surface dissociation step Hf(NH₃)I₄* + * → Hf(NH₃)I₃* + I* on Hf/N-terminated HfN(100) | rev-vdW-DF2 (remark: this method puts whole depositions too far uphill) | ΔE_rxn (species adsorbed separately) 0.41 eV
reaction Si2H6* → SiH3SiH2* + H* on Si-terminated PtSi(011) (axes b < a < c) precovered with 3.8 CH3 per nm², 1.58 nm² surface supercell | rev-vdW-DF2 (remark: not checked against measurements) | ΔE_rxn (species adsorbed separately) -1.28 eV
elementary step CH₃C(CH₂)CH₃* + * → CH₃C(CH₂)CH₂* + H* on Ni₂Al₃(101̄1) with Al termination | RPBE//rev-vdW-DF2 (remark: not checked against measurements) | ΔE_rxn (species adsorbed separately) -0.05 eV
transfer of one hydrogen atom from AlH(CH₃)₂* to the surface, leaving Al(CH₃)₂*, on Cl-modified RhAl(110) (Al/Rh-terminated, 5.9 preadsorbed Cl/nm²), 1.01 nm² surface supercell | optB88-vdW//rev-vdW-DF2 (remark: this method puts whole depositions too far uphill; a bond is so stretched that an adsorbate may be little more than its pieces; the layer rearranges into a higher form than its reference, and a lower one may exist; it may split as it lands) | ΔE_rxn (species adsorbed separately) -0.09 eV
(0001) face of beta-Si₃N₄ carrying 6.0 NH₂ and 6.0 NH groups per square nanometer, etch step (*N)2(*NH)HfF + HCl(g) → (*N)2HfClF···*NH2 (HCl adding across the Hf-N back bond (to *NH); Hf in place of the reacting Si atom; the site also has a dative bond to *NH), 1.50 nm² supercell | HSE06-D3(BJ)//r2SCAN+rVV10 (remark: not checked against measurements) | energy change on forming the product from the separated reactants -1.46 eV
the reaction Si2H6* → SiH3SiH2* + H* on Si-terminated Mo3Si(110) precovered with 8.9 Si per nm², 1.35 nm² cell | RPBE//rev-vdW-DF2 (remark: not checked against measurements) | ΔE_rxn (species adsorbed separately) -0.96 eV
amorphous Si₄₆N₃₂C₂₆H₂₈ (SiCN:H, [H] = 21 at.%), reaction Si-H + HCl → Si-Cl + H2 of one molecule with one Si-H bond, at one Si–H bond of length 1.49 Å chosen for a low saddle-point energy, with nearest neighbours 1 H and 3 C for the attacked atom and 1 Si for the leaving atom | rev-vdW-DF2 on r2SCAN+rVV10 geometries (remark: the same calculation in r2SCAN+rVV10 missed its lab check on reaction energies; the glass is a bond-switching model; this glass's gap and easiest reactions may be those of defects) | reaction energy ΔE (from the isolated molecule and bare glass, byproduct released as gas, negative if favorable) -1.01 eV
surface reaction SiH₂F(a) → SiH₂(a) + F(a) on the Si termination of HfSi(210) (unit cell axes b < c < a) | RPBE//rev-vdW-DF2 (remark: not checked against measurements) | ΔE_rxn (species adsorbed separately) -0.44 eV
reaction Mo(CH2CHCH2)Cp(CO)2* + O* → Mo(cyclo[CCHCHCHCH])(CH2CHCH2)(CO)2* + OH* on Mo(111) | rev-vdW-DF2 (remark: this method puts whole depositions too far uphill) | ΔE_rxn (species adsorbed separately) 0.54 eV
hydroxylated α-cristobalite SiO₂(101) with 4.9 single silanols per nm², reaction O-La(C5H5)2* + O3 → O-La(C5H5)(C5H5O3)* (oxidant's insertion; following O-H* + LaCp3 → O-La(C5H5)2* + CpH; the grafted La is bonded to two O and two OH of the surface), surface cell area 1.63 nm² | r2SCAN+rVV10 (remark: not checked against measurements; other bonds change too) | E(product) − E(separated reactants) -0.79 eV
reaction Zr(CH3O)(MeCp)2(CH3)* → Zr(CH3O)(MeCp)(CH3)* + (MeCp)* on Al-terminated D023-ZrAl3(110) | optB88-vdW//rev-vdW-DF2 (remark: this method puts whole depositions too far uphill) | ΔE_rxn (species adsorbed separately) -0.57 eV
organosilica glass (SiCOH) with equimolar CH3 and Si (model composition Si₂₂C₂₂O₃₃H₆₆), reaction Si-O + CH3OH → Si-OCH3 + H-O of one molecule with one Si-O bond, attack at the Si of one SiO3C1 unit, 1.63 Å bond picked for low saddle-point energy, leaving O shared by 2 Si with a bridging angle of 132° | rev-vdW-DF2 on r2SCAN+rVV10 geometries (remark: the same calculation in r2SCAN+rVV10 missed its lab check on reaction energies; the glass is a bond-switching model) | ΔE_rxn (vs. free molecule + empty glass, negative = favourable) 0.12 eV
the reaction CH2CO* → CH2* + CO* on Si-terminated MnP-type RhSi(011) (axes b < a < c) precovered with 15.2 Si per nm², 1.58 nm² cell | rev-vdW-DF2 (remark: not checked against measurements; an adsorbed state may be short-lived; the surface itself rearranges) | ΔE_rxn (species adsorbed separately) 0.18 eV
elementary step BHOC(CH₃)(CHC(CH₃)(O))* → BOC(CH₃)(CHC(CH₃)(O))* + H* over the Pt(111) slab | RPBE//rev-vdW-DF2 (remark: not checked against measurements) | ΔE_rxn (species adsorbed separately) -0.60 eV
HfF4(100), ligand transfer F* + CH3COOH → CH3COO* + HF, which hands CH3COO to a top Hf atom (originally bonded to 6 F), 1.52 nm² cell | ωB97M-V//r2SCAN+rVV10 (remark: not checked against measurements; the product has a lower form) | ΔE_r from isolated reactants to desorbed products -0.31 eV | E_des of the gaseous product 0.77 eV
surface reaction Ta(CH₃O)(NH₂)(ads) → Ta(CH₃OH)(NH)(ads) on N-terminated ε-TaN(101̄1) | rev-vdW-DF2 (remark: this method puts whole depositions too far uphill) | ΔE_rxn (species adsorbed separately) 1.17 eV
*NH₂ + *O → *NH + *OH on Rh(100) | r2SCAN+rVV10//rev-vdW-DF2 (remark: not checked against measurements) | ΔE_rxn (species adsorbed separately) -0.23 eV
bare Ni(100), etch step CCl4(g) → CCl (on 4 Ni) + 3 Cl (each on 4 Ni) (CCl4 breaking its C-Cl bond), 0.96 nm² cell | r2SCAN+rVV10 (remark: not checked against measurements) | energy of the product relative to the separated reactants -9.01 eV
CH₃CHO* → CH₃CO* + H* step on a η2-CuAl(001) slab with Al/Cu termination, Miller indices referred to axes b < c < a | r2SCAN+rVV10//rev-vdW-DF2 (remark: not checked against measurements) | ΔE_rxn (species adsorbed separately) 0.46 eV
the reaction CHCN* → CH* + CN* on Ni/Si-terminated NiSi(010) (axes b < a < c) | rev-vdW-DF2 (remark: not checked against measurements) | ΔE_rxn (species adsorbed separately) -0.18 eV
H-terminated diamond(100)-(2×1) with one H per dimer atom, etch step (*C)2(*CH)CH + I(g) → (*C)2(*CH)C• + HI(g) (I• taking H), surface unit cell of 1.01 nm² | HSE06-D3(BJ)//r2SCAN+rVV10 with a CCSD(T) cluster correction (remark: not checked against measurements; without the halogen atom's spin-orbit coupling) | ΔE_r from isolated reactants to desorbed products 1.40 eV
adsorbate-free GaN(101̄0), reaction NH3(g) → NH2* + H* (dissociative adsorption; NH2 goes to the B atom and H to the N atom) at two bonded surface atoms (bare B and bare N), surface cell area 1.32 nm² | ωB97M-V//r2SCAN+rVV10 (remark: not checked against measurements) | E(product) − E(separated reactants) -1.23 eV
CH₂C* → CHC* + H* on the Sc/Si-terminated ScSi(010) surface (lattice constants c < a < b) | optB88-vdW//rev-vdW-DF2 (remark: not checked against measurements) | ΔE_rxn (species adsorbed separately) 0.10 eV
N₂O* → NO* + N* on Ir(111) precovered with 7.8 CO/nm², 1.03 nm² surface supercell | rev-vdW-DF2 (remark: not checked against measurements; the layer rearranges into a higher form than its reference, and a lower one may exist) | ΔE_rxn (species adsorbed separately) -0.95 eV